Calculated properties

Task: estimate the HSE06 hybrid DFT result for the Rh8Ni(001) surface in I4/mmm, no. 139 (film 3.8 angstroms in thickness) (remark: doubtful: it includes the strain energy of another functional's geometry).
Answer: surface energy 2.55 J m⁻²

Task: estimate the HSE06 hybrid DFT result for the Hf8Sn(101) surface in I4/mmm, no. 139 (film 7.8 angstroms in thickness).
Answer: calculated band-gap energy 0.00 eV

Task: estimate the HISS result for the point defect Pb_In (site 1 of 2) in CdIn2S2Se2 in C2, no. 5 (1 in every 10 substituted) (remark: doubtful).
Answer: calculated width of the largest electronic gap close to EF 0.814 eV
In experiments on undoped CdIn2S2Se2 (phase not stated), the band gap is 1.95 eV (298 K).

Task: estimate the HSE06 hybrid DFT result for the NbPtSi(001) surface in Pnma, no. 62 (film 14.7 angstroms in thickness).
Answer: density of states within about 0.2 eV of the Fermi energy 0.500 states/eV per atom

Task: estimate the rev-vdW-DF2 result for the point defect P_As (4-fold site) in LaIrRhAs2 in Cmme, no. 67 (1 in every 12 substituted).
Answer: density of states within about 0.4 eV of the Fermi energy 0.576 states/eV per atom

Q: What does DFT (PBEsol) give for the (10-10) surface of Mo2Zn in P-3m1 (7.7 Å film)?
A: The workfunction is 3.92 eV.

Task: estimate the SOGGA result for the (11-20) surface of BaZrPd2Sb2 in P-3m1 (9.1 Å film).
Answer: density of states within about 0.2 eV of the Fermi energy 0.423 states/eV per atom

Task: estimate the DFT (PBEsol) result for a vanadium substitutional on zirconium (site 2 of 2) in Lu4Zr3O12 in P-1, no. 2 (1 in every 6 substituted).
Answer: net spin magnetisation per cell 1 Bohr magnetons and largest on-site spin moment 0.792 Bohr magnetons

Task: estimate the HISS result for NiB in Cmcm.
Answer: density of states within about 0.4 eV of the Fermi energy 0.178 states/eV per atom

Q: What does MACE-MPA-0 (machine-learned potential) give for the RbTlI2(11-20) surface in R3m, no. 160 (film 14.7 angstroms in thickness)?
A: The surface energy is 0.13 J m⁻².

Task: estimate the MACE-MPA-0 (machine-learned potential) result for ScFeSi in I4/mmm, no. 139.
Answer: modulus of rigidity (Hill average) 51.46 GPa, isotropic Young's modulus in the Voigt–Reuss–Hill (VRH) scheme 132.0 GPa, elastic modulus C11 163.3 GPa, elastic modulus C12 56.56 GPa, elastic modulus C13 82.98 GPa and elastic modulus C33 138.0 GPa

Task: estimate the HSE06 hybrid DFT result for a (110) slab of PtPdCu2 (ca. 8 Å thick, outermost copper exchanged for magnesium).
Answer: workfunction 4.14 eV

Task: estimate the DFT-LDA result for the TaFeSi(100) surface in Pnma, no. 62 (film 6.1 angstroms in thickness) (remark: doubtful: the result may owe much to the strain of another method's geometry).
Answer: workfunction 4.85 eV

Q: What does r2SCAN+D3(BJ) give for Cr substituting for Se (site 2 of 2) in gamma-InSe in R3m (1 in 14)?
A: The a-axis lattice constant is 4.006 Å, the cell length c is 24.53 Å, the avg. dopant–NN distance (3 neighbors) is 2.854 Å and the volume change per atom is -3.888 %.

Task: estimate the SevenNet-0 (machine-learned potential) result for VCrFeSi in F-43m (remark: without LO-TO splitting).
Answer: maximum zone-center phonon frequency (no LO-TO splitting) 260 cm⁻¹

Task: estimate the PBEsol+D3 result for the point defect Br_S (site 2 of 3) in Ba2Sn3S8 in C2/m, no. 12 (1 in every 16 substituted) (remark: doubtful: it includes the strain energy of another functional's geometry).
Answer: energy of substitution -0.55 eV